RPBE//rev-vdW-DF2 run on surface reaction Mo(PF3)6_ads → Mo(PF3)5_ads + PF3_ads on Mo(110) with a N precoverage of 4.6 × 10¹⁴ atoms/cm², simulation cell of 1.75 nm² in the surface plane (remark: the layer rearranges into a higher form than its reference, and a lower one may exist; an adsorbed state may be short-lived; the search may have missed a lower arrangement of the layer; only an estimate, as no saddle converged) finished: reverse activation barrier from the separately adsorbed products = 2.55 eV
r2SCAN+rVV10//rev-vdW-DF2 run on decomposition of adsorbed CHC to adsorbed C2 and adsorbed H on silicon-terminated NbSi2(10-12) with 11.7 preadsorbed silicon atoms per square nanometer, simulation cell of 1.53 nm² in the surface plane (remark: the same calculation in rev-vdW-DF2 missed its lab check on clean surfaces' barriers; the surface itself rearranges; the layer rearranges into a lower form than its reference; the layer has a lower arrangement that the search missed; the barrier may be too high, as the path starts above the reactants' lowest state; a lower path, on which other bonds change too, may exist) finished: reverse activation barrier from the separately adsorbed products = 1.80 eV
optB88-vdW//rev-vdW-DF2 run on the reaction Si2H6* → SiH3SiH2* + H* on Ru(0001) precovered with 2.5 acac per nm², 1.59 nm² cell, acac: acetylacetonate (remark: the same calculation in rev-vdW-DF2 missed its lab check on clean surfaces' barriers; an adsorbate has partly split) finished: reverse activation barrier from the separately adsorbed products = 0.11 eV
rev-vdW-DF2 run on reaction H2O* + O* → 2 OH* on Ni-terminated δ-Ni2Si(100) (axes b < a < c) precovered with 15.3 Si per nm², simulation cell of 1.05 nm² in the surface plane (remark: this method missed its lab check on clean surfaces' barriers; the top lies below the separated reactants or products) finished: reverse activation barrier from the separately adsorbed products = 0.08 eV, energy of the transition state less that on the clean surface, both relative to the gas = -1.52 eV
RPBE//rev-vdW-DF2 run on CH3CH2OH* → CH3CHOH* + H* on Ir(111) at an hfac precoverage of 1.9 nm⁻², 1.61 nm² cell, hfac: hexafluoroacetylacetonate (remark: the barrier may be too high, as the path starts above the reactants' lowest state) finished: reverse activation barrier from the separately adsorbed products = 0.41 eV
optB88-vdW//rev-vdW-DF2 run on reaction Si3H8* → SiH3SiH2SiH2* + H* on Ru/Si-terminated CsCl-type RuSi(110) with 3.1 PF3 per nm² preadsorbed, simulation cell of 0.97 nm² in the surface plane (remark: the same calculation in rev-vdW-DF2 missed its lab check on clean surfaces' barriers; an adsorbate has partly split) finished: reverse activation barrier from the separately adsorbed products = 0.38 eV
RPBE//rev-vdW-DF2 run on the reaction SiH3Cl* → SiH3* + Cl* on Ni/Si-terminated NiSi(111) precovered with 1.3 iPr-amd per nm², 1.54 nm² cell, iPr-amd: N,N'-diisopropylacetamidinate (remark: only an estimate, as no saddle converged) finished: reverse activation barrier from the separately adsorbed products = 1.77 eV, energy of the transition state relative to the gas-phase reactant = 1.06 eV
RPBE//rev-vdW-DF2 run on Si2H6* dissociation to SiH3SiH2* and H* on C6H6-precovered (1.7 nm⁻²), Si-terminated C54-TiSi2(111), simulation cell of 1.82 nm² in the surface plane finished: reverse activation barrier from the separately adsorbed products = 0.18 eV, energy of the transition state relative to the gas-phase reactant = 0.17 eV
rev-vdW-DF2 run on the reaction H2O* + F* → HF* + OH* on Rh(111) precovered with 11.9 F per nm², 1.01 nm² cell (remark: this method missed its lab check on clean surfaces' barriers; an adsorbed state may be short-lived; the barrier may be too low, as DFT didn't follow the whole path) finished: reverse activation barrier from the separately adsorbed products = 1.22 eV
rev-vdW-DF2 run on the reaction SiH3CH3* → CH3* + SiH3* on Si-terminated tetragonal MoSi2(112) precovered with 4.0 N(CH3)2 per nm², 1.24 nm² cell (remark: this method missed its lab check on clean surfaces' barriers; an adsorbed state may be short-lived; the barrier may be too low, as DFT didn't follow the whole path) finished: reverse activation barrier from the separately adsorbed products = 2.10 eV
r2SCAN+rVV10//rev-vdW-DF2 run on the reaction MoO2* → MoO* + O* on Si-terminated Mo3Si(110) precovered with 14.8 Si per nm², 1.35 nm² cell (remark: the same calculation in rev-vdW-DF2 missed its lab check on clean surfaces' barriers; the surface itself rearranges; an adsorbed state may be short-lived; the layer has a lower arrangement that the search missed; the saddle has no imaginary mode on a rigid slab; a lower path, on which other bonds change too, may exist; the barrier may be too low, as DFT didn't follow the whole path) finished: reverse activation barrier from the separately adsorbed products = 1.68 eV
rev-vdW-DF2 run on the reaction CNH* → CN* + H* on Si-terminated IrSi(011) (axes b < a < c) precovered with 15.3 Si per nm², 1.57 nm² cell (remark: this method missed its lab check on clean surfaces' barriers; the surface itself rearranges; the barrier may be far too high, as the path may not begin at the reactant's lowest pose; the layer is metastable) finished: reverse activation barrier from the separately adsorbed products = 1.47 eV